C15 Fe2Hf (space group Fd-3m) by GGA-PBEsol -> ρ_ph(300 K) along the most conductive axis 19.89 μΩ·cm, mean spin polarization of the phonon-limited electrical conductivity 11 %, absolute value of the average spin polarisation of the phonon-limited current 11 %, highest spin polarisation of the phonon-limited conductivity along any direction 11 %
TcRh3 (space group P-3m1) by GGA-PBEsol -> ρ_ph(300 K) along the most conductive axis 8.32 μΩ·cm, resistivity anisotropy ρ_max/ρ_min 2.12, ρ_ph(77 K) from Ziman's resistivity formula 1.18 μΩ·cm, phonon-limited (1/ρ)(dρ/dT) at T = 300 K 0.376 % per K, electron momentum relaxation time at 300 K (Drude model) 9.6 fs, PBEsol plasma energy 7.10 eV
AlRh2Mg (space group P4/mmm) by GGA-PBEsol -> ρ_ph(300 K) along the most conductive axis 2.97 μΩ·cm, resistivity anisotropy ρ_max/ρ_min 1.11, square-wire resistivity ρ (w = 8 nm, T = 300 K) 15.1 μΩ·cm
RuNaAs (space group P4/nmm) by GGA-PBEsol -> ρ_ph(300 K) along the most conductive axis 15.92 μΩ·cm, resistivity anisotropy ρ_max/ρ_min 27.67, ρ_ph(77 K) from Ziman's resistivity formula 3.61 μΩ·cm, phonon-limited (1/ρ)(dρ/dT) at T = 300 K 0.36 % per K, electron momentum relaxation time at 300 K (Drude model) 25.9 fs, PBEsol plasma energy 2.84 eV
Co2LaB2 (space group I4/mmm) by GGA-PBEsol -> ρ_ph(300 K) along the most conductive axis 15.35 μΩ·cm, resistivity anisotropy ρ_max/ρ_min 1.62, ρ_ph(77 K) from Ziman's resistivity formula 2.52 μΩ·cm, phonon-limited (1/ρ)(dρ/dT) at T = 300 K 0.42 % per K, electron momentum relaxation time at 300 K (Drude model) 15.4 fs, PBEsol plasma energy 3.92 eV
CaLu2PbPo2 (space group P-3m1) by GGA-PBEsol -> ρ_ph(300 K) along the most conductive axis 45.82 μΩ·cm, resistivity anisotropy ρ_max/ρ_min 1.55, ρ_ph(77 K) from Ziman's resistivity formula 10.48 μΩ·cm, phonon-limited (1/ρ)(dρ/dT) at T = 300 K 0.35 % per K, electron momentum relaxation time at 300 K (Drude model) 32.2 fs, PBEsol plasma energy 1.71 eV
InCuPd4Si (space group P4/mmm) by GGA-PBEsol -> ρ_ph(300 K) along the most conductive axis 5.89 μΩ·cm, resistivity anisotropy ρ_max/ρ_min 1.68, ρ_ph(77 K) from Ziman's resistivity formula 1.35 μΩ·cm, phonon-limited (1/ρ)(dρ/dT) at T = 300 K 0.36 % per K, electron momentum relaxation time at 300 K (Drude model) 27.2 fs, PBEsol plasma energy 4.72 eV
Zr2CCl2 (space group P-3m1) by GGA-PBEsol -> ρ_ph(300 K) along the most conductive axis 36.15 μΩ·cm, resistivity anisotropy ρ_max/ρ_min 340.02, ρ_ph(77 K) from Ziman's resistivity formula 5.46 μΩ·cm, phonon-limited (1/ρ)(dρ/dT) at T = 300 K 0.41 % per K, electron momentum relaxation time at 300 K (Drude model) 10.6 fs, PBEsol plasma energy 2.92 eV
Th3CaAs4 (space group Pm-3m) by GGA-PBEsol -> ρ_ph(300 K) along the most conductive axis 17.67 μΩ·cm, resistivity anisotropy ρ_max/ρ_min 1.00, ρ_ph(77 K) from Ziman's resistivity formula 3.06 μΩ·cm, phonon-limited (1/ρ)(dρ/dT) at T = 300 K 0.35 % per K, electron momentum relaxation time at 300 K (Drude model) 17.4 fs, PBEsol plasma energy 3.99 eV
ZnAuRb (space group P4/nmm) by GGA-PBEsol -> ρ_ph(300 K) along the most conductive axis 14.46 μΩ·cm, resistivity anisotropy ρ_max/ρ_min 11.04, square-wire resistivity ρ (w = 8 nm, T = 300 K) 29.0 μΩ·cm
KBi2 (space group Fd-3m) by GGA-PBEsol -> ρ_ph(300 K) along the most conductive axis 26.85 μΩ·cm, resistivity anisotropy ρ_max/ρ_min 1.00, square-wire resistivity ρ (w = 8 nm, T = 300 K) 46.5 μΩ·cm
WGeSi (space group P4/nmm) by GGA-PBEsol -> ρ_ph(300 K) along the most conductive axis 9.74 μΩ·cm, resistivity anisotropy ρ_max/ρ_min 1.35, ρ_ph(77 K) from Ziman's resistivity formula 1.46 μΩ·cm, phonon-limited (1/ρ)(dρ/dT) at T = 300 K 0.39 % per K, electron momentum relaxation time at 300 K (Drude model) 49.9 fs, PBEsol plasma energy 2.88 eV
ordered K0.5Li0.5Bi (space group P4/mmm) by GGA-PBEsol -> ρ_ph(300 K) along the most conductive axis 19.72 μΩ·cm, resistivity anisotropy ρ_max/ρ_min 12.66, ρ_ph(77 K) from Ziman's resistivity formula 6.79 μΩ·cm, phonon-limited (1/ρ)(dρ/dT) at T = 300 K 0.337 % per K, electron momentum relaxation time at 300 K (Drude model) 3.6 fs, PBEsol plasma energy 6.94 eV
MgLiSi (space group F-43m) by GGA-PBEsol -> ρ_ph(300 K) along the most conductive axis 17.16 μΩ·cm, resistivity anisotropy ρ_max/ρ_min 1.00, ρ_ph(77 K) from Ziman's resistivity formula 2.30 μΩ·cm, phonon-limited (1/ρ)(dρ/dT) at T = 300 K 0.38 % per K, electron momentum relaxation time at 300 K (Drude model) 10.1 fs, PBEsol plasma energy 5.30 eV
Ti4InC3 (space group R-3m) by GGA-PBEsol -> ρ_ph(300 K) along the most conductive axis 13.84 μΩ·cm, resistivity anisotropy ρ_max/ρ_min 1.95, ρ_ph(77 K) from Ziman's resistivity formula 1.24 μΩ·cm, phonon-limited (1/ρ)(dρ/dT) at T = 300 K 0.46 % per K, electron momentum relaxation time at 300 K (Drude model) 30.5 fs, PBEsol plasma energy 3.12 eV
1T-SiTe2 (space group P-3m1) by GGA-PBEsol -> ρ_ph(300 K) along the most conductive axis 45.75 μΩ·cm, resistivity anisotropy ρ_max/ρ_min 5.34, ρ_ph(77 K) from Ziman's resistivity formula 12.93 μΩ·cm, phonon-limited (1/ρ)(dρ/dT) at T = 300 K 0.348 % per K, electron momentum relaxation time at 300 K (Drude model) 4.5 fs, PBEsol plasma energy 4.15 eV